We ran DFT-r2SCAN on Ti2PdAl3 (P63/mmc) and found that its shear modulus is 88.4 GPa, its E-modulus is 217 GPa, its Poisson's ratio is 0.23, its ρ is 4.98 g/cc, its bulk modulus B is 132 GPa and its universal elastic anisotropy index is 0.01.

We ran r2SCAN+U+rVV10 on KCaMnBr6 (P-31c) and found that its cell volume per atom is 33 Å³ per atom.